Calculated properties

formula  space group  case  functional  remark  result  experiment
Cu4Ag  I4/m  (110) surface  r2SCAN  -  surface energy 1.51 J m-2  -
bismuth tin sulfide (Bi$_{2}$SnS$_{4}$)  R$\bar{3}$m, No. 166  -  HSE06  -  computed lowest direct bandgap 1.12 eV  -
elemental thallium  Fm$\bar{3}$m, No. 225  (100) facet  r2SCAN  -  surface energy 0.37 J m-2  Tl (phase not stated): mean surface energy = 0.562 J/m² (525 to 559 K)
yttrium chromium tungsten oxide (Y$_{36}$CrW$_{5}$O$_{72}$)  P$\bar{1}$, No. 2  -  r2SCAN  -  V/N 13.4 Å^3/atom  -
Tl$_{2}$Se$_{2}$S  Cmc2$_{1}$, No. 36  -  r2SCAN+rVV10  -  formation energy per atom -0.24 eV per atom  -
ScAsS  Pnma, No. 62  -  r2SCAN  -  formation energy per atom -1.52 eV per atom  -
strontium yttrium selenide (SrY$_{2}$Se$_{3}$)  P$\bar{3}$m1, No. 164  (10$\bar{1}$2) facet  r2SCAN  on (10−12), next to Y  r²SCAN barrier height ΔE‡ for dissociating adsorbed NH$_{3}$ 1.37 eV; dissociative adsorption barrier of gas-phase NH$_{3}$ (r2SCAN) 0.47 eV; r2SCAN final-state (FS) energy of NH$_{3}$ split into neighbouring adsorbates -1.09 eV; E$_{TS}$(NH$_{3}$ dissociation, r²SCAN) 0.467 eV  -
HgCd4Te5  R3m  -  r2SCAN+rVV10  -  V/N 34.6 Å^3/atom  -
antimony dioxide  Pnna, No. 52  (010) facet  r2SCAN  may be polar  surface energy 1.28 J m-2  -
copper tantalum oxide (CuTaO$_{3}$)  Cmcm, No. 63  -  HSE06  -  V/N 11.1 Å^3/atom  -
TiP$_{2}$S$_{6}$  Fdd2, No. 43  -  r2SCAN  -  formation energy per atom -0.70 eV per atom  -
calcium aluminum tantalum oxide (CaAlTaO$_{5}$)  C2/c, No. 15  -  HSE06  -  computed lowest direct bandgap 5.69 eV; bandgap calculated with spin–orbit coupling (SOC) 5.57 eV; density ρ 5.38 g cm⁻³; energy above the convex hull of competing phases -7 meV/atom  -